Simulation summary

Calculations on orthorhombic AgGaSeS (I2_12_12_1) with revTPSS (remark: doubtful: it includes the strain energy of another functional's geometry) yield a ΔE_mix vs. I-42d AgGaS2 and I-42d AgGaSe2 of 2.982 meV/atom. Calculations on monoclinic Ag2Ga2Se3S (C2) with DFT (PBEsol) yield a ΔE_mix vs. I-42d AgGaS2 and I-42d AgGaSe2 of 2.443 meV/atom.